{"compound": "sinoite (Si₂N₂O)", "system": "Cu_Si, 1 of 16 replaced", "method": "MS1", "net spin moment of the cell [μB]": 3, "largest spin moment on one atom [μB]": 0.956}
{"compound": "barium lanthanum oxide (BaLa₂O₄)", "space_group": "Fd-3m", "system": "Rb_Ba, 1 of 4 replaced", "method": "vdW-DF-cx", "remark": "doubtful: the moment doesn't fit the electron count, so bands are partly filled on this k-mesh", "net spin moment of the cell [μB]": 0.668, "largest spin moment on one atom [μB]": 0.073}
{"compound": "Ba₂CN₂Br₂", "space_group": "C2/m", "system": "neutral Brᵢ, 28 atoms/cell", "method": "vdW-DF", "net spin moment of the cell [μB]": 1, "largest spin moment on one atom [μB]": 0.155}
{"compound": "potassium chromium sulfide (KCr₃S₅)", "space_group": "C2/m", "system": "Mn_Cr (site 1 of 4), 1 of 12 replaced", "method": "r²SCAN", "remark": "not the ground state", "net spin moment of the cell [μB]": 37, "largest spin moment on one atom [μB]": 3.866}
{"compound": "niobium nickel antimonide (Nb₃Ni₅Sb₅)", "space_group": "P1", "system": "Mn_Nb (site 1 of 2), 1 of 6 replaced", "method": "r²SCAN+rVV10", "remark": "doubtful: the moment doesn't fit the electron count, so bands are partly filled on this k-mesh", "net spin moment of the cell [μB]": 2.112, "largest spin moment on one atom [μB]": 3.783}
{"compound": "GaAl₅As₅Sb", "space_group": "Pm", "system": "neutral V_As (site 4 of 5), 48 atoms/cell", "method": "r²SCAN", "net spin moment of the cell [μB]": 1, "largest spin moment on one atom [μB]": 0.088}
{"compound": "M'-GdTaO₄", "system": "Cd_Gd, 1 of 4 replaced", "method": "GGA-PBEsol", "net spin moment of the cell [μB]": 20, "largest spin moment on one atom [μB]": 6.780}
{"compound": "scheelite-type CaMoO₄", "space_group": "I4₁/a", "system": "Ta_Ca, 1 of 4 replaced", "method": "MS0", "net spin moment of the cell [μB]": 2.999, "largest spin moment on one atom [μB]": 0.862}
{"compound": "indium gallium aluminum phosphide (In₂GaAl₃P₆)", "space_group": "P3m1", "system": "neutral V_In (site 2 of 2), 36 atoms/cell", "method": "revTPSS", "remark": "doubtful", "net spin moment of the cell [μB]": 1}
{"compound": "Ge3N4", "space_group": "P31c", "system": "Re substituting for Ge (site 2 of 2), 1 in 12", "method": "r²SCAN", "net spin moment of the cell [μB]": 1}
{"compound": "Ga₂S₂Te", "space_group": "I4₁md", "system": "Ta_Ga, 1 of 16 replaced", "method": "r²SCAN", "net spin moment of the cell [μB]": 2, "largest spin moment on one atom [μB]": 1.001}
{"compound": "lithium lanthanum iron oxide (LiLa₂FeO₆)", "space_group": "R-3", "system": "Re_Fe, 1 of 4 replaced", "method": "DD-r²SCANH", "remark": "not the ground state", "net spin moment of the cell [μB]": 7, "largest spin moment on one atom [μB]": 2.775}